formula & space group & system & functional & result \\
\hline
TiP-type ZrAs & P63/mmc & +3.6% biaxial strain in the (0001) plane, other dimensions held & r2SCAN & electronic density of states near the Fermi level (within about 0.2 eV) 0.376 states/eV per atom; strain energy 41.74 meV per atom; mean in-plane normal stress in the tension-positive convention 8.352 GPa \\
VTiC & R3m & on the lattice of ZrTiC & rev-vdW-DF2 & electronic density of states near the Fermi level (within about 0.2 eV) 1.127 states/eV per atom; average Fermi velocity 2.222 10⁵ m/s \\
anti-rutile dititanium nitride & - & +1.2% (001) biaxial strain & LDA & electronic density of states near the Fermi level (within about 0.2 eV) 0.470 states/eV per atom; strain energy 5.206 meV per atom; mean in-plane normal stress in the tension-positive convention 5.719 GPa \\
NaCl-type scandium monosulphide & - & - & PBEsol & electronic density of states near the Fermi level (within about 0.2 eV) 0.505 states/eV per atom; average Fermi velocity 7.534 10⁵ m/s; Voigt–Reuss–Hill shear modulus 58.56 GPa; VRH Young's modulus 149.4 GPa; c11 269.9 GPa; c12 31.34 GPa \\
tetragonal strontium palladium phosphide SrPd₂P₂ & I4/mmm & - & r2SCAN & electronic density of states near the Fermi level (within about 0.2 eV) 0.351 states/eV per atom \\
hexagonal hafnium tungsten ruthenium carbide HfWRuC & P-6m2 & - & r2SCAN & electronic density of states near the Fermi level (within about 0.2 eV) 0.441 states/eV per atom \\
HfRuPtSi2 & I-4m2 & - & PBEsol & electronic density of states near the Fermi level (within about 0.2 eV) 0.352 states/eV per atom; Voigt–Reuss–Hill shear modulus 93.33 GPa; VRH Young's modulus 244.4 GPa; c11 324.9 GPa; c12 163.7 GPa; c13 142.7 GPa \\
D022 tantalum trialuminide & - & -1.2% (110) biaxial strain & PBEsol & electronic density of states near the Fermi level (within about 0.2 eV) 0.147 states/eV per atom; product of resistivity and electron mean free path, averaged over directions 53.49 10⁻¹⁶ Ω m²; strain energy 5.042 meV per atom; mean in-plane normal stress in the tension-positive convention -4.449 GPa; average Fermi velocity 3.489 10⁵ m/s \\